Simulation summary

According to HSE06, an O-vacancy defect with NH added, near the a-HfO2/a-In2O3 heterointerface (2.0 Å into the amorphous HfO2 from interface 1) (remark: one site in one model; a lower structure may be missing; not checked against measurements) has an energy gained on binding a free NH radical with the Fermi level at the bottom of the amorphous In2O3 conduction band of 2.77 eV.
According to HISS, a regular Si-Si bond with added NH near the interface of nitrided SiO2 on Si(001) (1.2 Å into the Si from interface 1) (remark: one site in one model; a lower structure may be missing; not checked against measurements) has a binding energy (positive if bound) relative to a free NH radical, charge 0 before and after of 5.06 eV, a binding energy (positive if bound) relative to a free NH radical (Fermi level at the VBM of Si) of 5.06 eV, a binding energy (positive if bound) relative to a free NH radical (Fermi level at mid-gap of Si) of 5.06 eV and a binding energy (positive if bound) relative to a free NH radical (Fermi level at the CBM of Si) of 5.06 eV.
According to r2SCAN, an O vacancy with added NH near the interface of amorphous SiO2 on amorphous InGaZnO4 (model 2) (1.7 Å into the amorphous SiO2 from interface 1) (remark: one site in one model; includes a wider rearrangement of the stack; not checked against measurements) has a binding energy (positive if bound) relative to a free NH radical, charge +2 before and after of 3.87 eV, a binding energy with respect to a gas-phase NH radical (positive when bound) for E_F at the valence band edge of amorphous InGaZnO4 of 4.23 eV and a binding energy E_B w.r.t. an isolated NH radical (E_F = (E_C + E_V)/2 in a-InGaZnO4, positive means bound) of 5.74 eV.
According to HSE06, an O-vacancy defect with NH added, near the a-Al2O3/a-InGaZnO4 heterointerface (6.4 Å into the amorphous InGaZnO4 from interface 1) (remark: one site in one model; the defect moves or rebonds away from this site; a lower structure may be missing; the passivant doesn't stay bonded at the defect; includes a wider rearrangement of the stack; not checked against measurements) has a binding energy with respect to a gas-phase NH radical (positive when bound) for E_F at the valence band edge of amorphous InGaZnO4 of 5.49 eV and a binding energy E_B w.r.t. an isolated NH radical (E_F = (E_C + E_V)/2 in a-InGaZnO4, positive means bound) of 2.87 eV.
At the r2SCAN level, an O vacancy with added NH near the interface of amorphous Al2O3 on amorphous InGa3Zn2O8 (0.3 Å into the amorphous InGa3Zn2O8 from interface 1) (remark: one site in one model; includes a wider rearrangement of the stack; a lower structure may be missing; not checked against measurements) shows a binding energy E_B w.r.t. an isolated NH radical (E_F = (E_C + E_V)/2 in a-InGa3Zn2O8, positive means bound) of 2.79 eV and an energy gained on binding a free NH radical with the Fermi level at the bottom of the amorphous InGa3Zn2O8 conduction band of 4.50 eV.
According to HISS, an O-vacancy defect with NH added, near the a-Al2O3/a-In3GaZn2O8 heterointerface (0.4 Å into the amorphous In3GaZn2O8 from interface 1) (remark: one site in one model; a lower structure may be missing; not checked against measurements) has a binding energy (positive if bound) relative to a free NH radical, charge +2 before and after of 1.47 eV and an energy gained on binding a free NH radical with the Fermi level at the bottom of the amorphous In3GaZn2O8 conduction band of 3.99 eV.